{"formula": "amorphous Ga-Zn oxide (Ga:Zn = 2:1)", "case": "Zn atom (bonded to 4 O; 3.96 Å from the defect) at an O vacancy (charge +2; the missing O was bonded to 2 Ga and 1 Zn; nearest metals Zn at 2.2 Å, Ga at 2.7 Å, Ga at 3.3 Å, Ga at 3.5 Å and Zn at 3.5 Å)", "xc": "DFT-r2SCAN", "remark": "not checked against measurements; a learned potential made the glass; without the cell's charged background, about 0.2 eV higher per unit of positive charge; with the core hole its sign may differ", "initial-state contribution to the Zn 1s binding energy shift from the average over Zn atoms in the defect-free film [eV]": -0.01, "defect-induced initial-state shift in the Zn 1s binding energy of the same atom [eV]": -0.06}
{"formula": "amorphous InGaZnO_x (In/Ga/Zn molar ratio 1/3/2)", "case": "Zn atom (bonded to 4 O; 3.92 Å from the defect) (the lower in shift of 2 such) at an O vacancy holding one H (charge +1; as H on metal; the missing O was bonded to 1 Ga and 3 Zn; nearest metals Zn at 1.9 Å, Zn at 1.9 Å, Ga at 2.4 Å, Zn at 3.0 Å and Ga at 3.4 Å)", "xc": "DFT-r2SCAN", "remark": "not checked against measurements; a learned potential made the glass; without the cell's charged background, about 0.2 eV higher per unit of positive charge; with the core hole its sign may differ", "initial-state contribution to the Zn 1s binding energy shift from the average over Zn atoms in the defect-free film [eV]": -0.42, "defect-induced initial-state shift in the Zn 1s binding energy of the same atom [eV]": -0.42}
{"formula": "amorphous In-Ga-Zn oxide (In:Ga:Zn = 2:1:2)", "case": "Zn atom (bonded to 4 O; to 5 O without the defect; 2.20 Å from the defect) at an O vacancy with one H 2.9 Å away (charge -1; as H on metal; the missing O was bonded to 2 Ga and 1 Zn; the metals nearest to the vacant site are In at 2.1 Å, In at 2.1 Å, Zn at 2.2 Å, Zn at 3.3 Å and Ga at 3.4 Å)", "xc": "DFT-r2SCAN", "remark": "not checked against measurements; a learned potential made the glass; it may ionize in a larger cell; metals trap two of the electrons, and in HSE06 such forms are almost never as stable as charge +1; includes a lasting rearrangement of the glass; without the cell's charged background, about 0.2 eV higher per unit of positive charge; with the core hole its sign may differ", "initial-state contribution to the Zn 1s binding energy shift from the average over Zn atoms in the defect-free film [eV]": 0.10, "defect-induced initial-state shift in the Zn 1s binding energy of the same atom [eV]": 0.64}
{"formula": "amorphous In-Zn oxide (In:Zn = 1:3)", "case": "Zn atom (bonded to 4 O; 2.95 Å from the defect) at an O vacancy holding two H (charge 0; as two H on metals; the missing O was bonded to 3 In and 1 Zn; nearest metals In at 1.7 Å, Zn at 2.3 Å, In at 2.4 Å, In at 2.7 Å and In at 3.6 Å)", "xc": "DFT-r2SCAN", "remark": "not checked against measurements; a learned potential made the glass; with the core hole its sign may differ", "initial-state contribution to the Zn 1s binding energy shift from the average over Zn atoms in the defect-free film [eV]": -0.09, "defect-induced initial-state shift in the Zn 1s binding energy of the same atom [eV]": 0.05}
{"formula": "non-crystalline Ga-Zn oxide of metal composition Ga:Zn = 1:5", "case": "Zn atom (bonded to 4 O; 3.60 Å from the defect) at an O vacancy (charge 0; the missing O was bonded to 4 Zn; nearest metals Zn at 1.3 Å, Zn at 1.7 Å, Zn at 1.8 Å, Zn at 2.9 Å and Zn at 3.5 Å)", "xc": "DFT-r2SCAN", "remark": "not checked against measurements; a learned potential made the glass; with the core hole its sign may differ", "initial-state contribution to the Zn 1s binding energy shift from the average over Zn atoms in the defect-free film [eV]": 0.08, "defect-induced initial-state shift in the Zn 1s binding energy of the same atom [eV]": 0.02}
{"formula": "amorphous InGaZnO_x (In/Ga/Zn molar ratio 1/3/6)", "case": "Zn atom (bonded to 4 O; 3.87 Å from the defect) at an O vacancy (charge +2; the missing O was bonded to 1 Ga and 3 Zn; nearest metals Zn at 2.3 Å, Zn at 2.5 Å, Zn at 2.6 Å, Ga at 2.8 Å and Zn at 3.2 Å)", "xc": "DFT-r2SCAN", "remark": "not checked against measurements; a learned potential made the glass; includes a lasting rearrangement of the glass; without the cell's charged background, about 0.2 eV higher per unit of positive charge; with the core hole its sign may differ", "initial-state contribution to the Zn 1s binding energy shift from the average over Zn atoms in the defect-free film [eV]": 0.41, "defect-induced initial-state shift in the Zn 1s binding energy of the same atom [eV]": 0.11}
{"formula": "amorphous InGaZnO_x (In/Ga/Zn molar ratio 2/1/3)", "case": "Zn atom (bonded to 4 O; 3.14 Å from the defect) at an O vacancy holding two H (charge 0; as two H on metals; the missing O was bonded to 3 In and 1 Zn; nearest metals In at 2.0 Å, Zn at 2.3 Å, In at 2.5 Å, In at 2.5 Å and Zn at 2.6 Å)", "xc": "DFT-r2SCAN", "remark": "not checked against measurements; a learned potential made the glass; with the core hole its sign may differ", "initial-state contribution to the Zn 1s binding energy shift from the average over Zn atoms in the defect-free film [eV]": 0.52, "defect-induced initial-state shift in the Zn 1s binding energy of the same atom [eV]": -0.07}
{"formula": "amorphous In-Zn oxide (In:Zn = 1:5)", "case": "Zn atom (bonded to 4 O; 3.92 Å from the defect) at interstitial H (charge -1; as H on metal; nearest metals In at 1.8 Å, Zn at 2.7 Å, In at 2.8 Å, Zn at 2.9 Å and Zn at 2.9 Å)", "xc": "DFT-r2SCAN", "remark": "not checked against measurements; a learned potential made the glass; usually not the lowest form at this charge; includes a lasting rearrangement of the glass; without the cell's charged background, about 0.2 eV higher per unit of positive charge; with the core hole its sign may differ", "initial-state contribution to the Zn 1s binding energy shift from the average over Zn atoms in the defect-free film [eV]": 0.06, "defect-induced initial-state shift in the Zn 1s binding energy of the same atom [eV]": -0.05}
{"formula": "amorphous InGaZnO_x (In/Ga/Zn molar ratio 3/1/1)", "case": "Zn atom (bonded to 4 O; 2.98 Å from the defect) at an O vacancy holding two H (charge 0; as two H on metals; the missing O was bonded to 3 In and 1 Zn; nearest metals In at 2.1 Å, In at 2.1 Å, Zn at 2.3 Å, In at 2.5 Å and Zn at 2.9 Å)", "xc": "DFT-r2SCAN", "remark": "not checked against measurements; a learned potential made the glass; with the core hole its sign may differ", "initial-state contribution to the Zn 1s binding energy shift from the average over Zn atoms in the defect-free film [eV]": 0.16, "defect-induced initial-state shift in the Zn 1s binding energy of the same atom [eV]": 0.15}
{"formula": "non-crystalline In-Zn oxide of metal composition In:Zn = 1:1", "case": "Zn atom (bonded to 5 O; to 4 O without the defect; 3.30 Å from the defect) at interstitial H (charge -1; as a hydroxyl; nearest metals Zn at 2.3 Å, In at 2.5 Å, Zn at 2.5 Å, Zn at 2.7 Å and In at 3.0 Å)", "xc": "DFT-r2SCAN", "remark": "not checked against measurements; a learned potential made the glass; it may ionize in a larger cell; metals trap two of the electrons, and in HSE06 such forms are almost never as stable as charge +1; includes a lasting rearrangement of the glass; without the cell's charged background, about 0.2 eV higher per unit of positive charge; with the core hole its sign may differ", "initial-state contribution to the Zn 1s binding energy shift from the average over Zn atoms in the defect-free film [eV]": -0.16, "defect-induced initial-state shift in the Zn 1s binding energy of the same atom [eV]": -0.17}
{"formula": "non-crystalline Ga-Zn oxide of metal composition Ga:Zn = 1:2", "case": "Zn atom (bonded to 4 O; 3.19 Å from the defect) at interstitial H (charge +1; as a hydroxyl; nearest metals Zn at 2.4 Å, Zn at 2.5 Å, Zn at 2.6 Å, Zn at 3.2 Å and Zn at 3.2 Å)", "xc": "DFT-r2SCAN", "remark": "not checked against measurements; a learned potential made the glass; without the cell's charged background, about 0.2 eV higher per unit of positive charge; with the core hole its sign may differ", "initial-state contribution to the Zn 1s binding energy shift from the average over Zn atoms in the defect-free film [eV]": 0.22, "defect-induced initial-state shift in the Zn 1s binding energy of the same atom [eV]": 0.08}
{"formula": "a-InGaZnO4 (low density, 5.24 g/cc)", "case": "Zn atom (bonded to 4 O and 1 H; to 4 O without the defect; 1.77 Å from the defect) at an O vacancy with one H 2.6 Å away (charge -1; as H on metal; the missing O was bonded to 2 In and 2 Zn; the metals nearest to the vacant site are In at 1.6 Å, In at 2.0 Å, Zn at 2.2 Å, Zn at 2.3 Å and Ga at 3.4 Å)", "xc": "DFT-r2SCAN", "remark": "not checked against measurements; a learned potential made the glass; metals trap two of the electrons, and in HSE06 such forms are almost never as stable as charge +1; without the cell's charged background, about 0.2 eV higher per unit of positive charge; with the core hole its sign may differ", "initial-state contribution to the Zn 1s binding energy shift from the average over Zn atoms in the defect-free film [eV]": 0.59, "defect-induced initial-state shift in the Zn 1s binding energy of the same atom [eV]": 0.45}
{"formula": "non-crystalline Ga-Zn oxide of metal composition Ga:Zn = 1:1", "case": "Zn atom (bonded to 4 O; 2.89 Å from the defect) at an O vacancy (charge 0; the missing O was bonded to 1 Ga and 2 Zn; nearest metals Ga at 1.5 Å, Zn at 1.6 Å, Zn at 1.8 Å, Zn at 2.9 Å and Zn at 3.8 Å)", "xc": "DFT-r2SCAN", "remark": "not checked against measurements; a learned potential made the glass; with the core hole its sign may differ", "initial-state contribution to the Zn 1s binding energy shift from the average over Zn atoms in the defect-free film [eV]": 0.09, "defect-induced initial-state shift in the Zn 1s binding energy of the same atom [eV]": -0.01}
{"formula": "amorphous In-Ga-Zn oxide (In:Ga:Zn = 3:2:1)", "case": "Zn atom (bonded to 5 O; 3.56 Å from the defect) at interstitial H (charge +1; as a hydroxyl; nearest metals Ga at 2.5 Å, In at 2.6 Å, In at 2.8 Å, In at 3.1 Å and In at 3.3 Å)", "xc": "DFT-r2SCAN", "remark": "not checked against measurements; a learned potential made the glass; without the cell's charged background, about 0.2 eV higher per unit of positive charge; with the core hole its sign may differ", "initial-state contribution to the Zn 1s binding energy shift from the average over Zn atoms in the defect-free film [eV]": -0.04, "defect-induced initial-state shift in the Zn 1s binding energy of the same atom [eV]": 0.01}
{"formula": "non-crystalline In-Zn oxide of metal composition In:Zn = 5:1", "case": "Zn atom (bonded to 5 O; 3.38 Å from the defect) at an O vacancy holding one H (charge +1; as H on metal; the missing O was bonded to 4 In; nearest metals In at 2.0 Å, In at 2.3 Å, In at 2.5 Å, In at 2.9 Å and Zn at 3.4 Å)", "xc": "DFT-r2SCAN", "remark": "not checked against measurements; a learned potential made the glass; without the cell's charged background, about 0.2 eV higher per unit of positive charge; with the core hole its sign may differ", "initial-state contribution to the Zn 1s binding energy shift from the average over Zn atoms in the defect-free film [eV]": -0.36, "defect-induced initial-state shift in the Zn 1s binding energy of the same atom [eV]": 0.21}
{"formula": "amorphous InGaZnO_x (In/Ga/Zn molar ratio 1/4/1)", "case": "Zn atom (neighbours O at 1.93, 1.99, 2.14 and 2.32 Å; H at 1.65 Å; nearest metal Zn at 2.65 Å; 1.65 Å from the defect) at interstitial H (charge -1; as H on metal; nearest metals Zn at 1.7 Å, Zn at 1.7 Å, Ga at 2.6 Å, Ga at 3.1 Å and In at 3.3 Å)", "xc": "DFT-r2SCAN", "remark": "not checked against measurements; a learned potential made the glass; usually not the lowest form at this charge; without the cell's charged background, about 0.2 eV higher per unit of positive charge; with the core hole its sign may differ", "initial-state contribution to the Zn 1s binding energy shift from the average over Zn atoms in the defect-free film [eV]": 0.36, "defect-induced initial-state shift in the Zn 1s binding energy of the same atom [eV]": 0.20}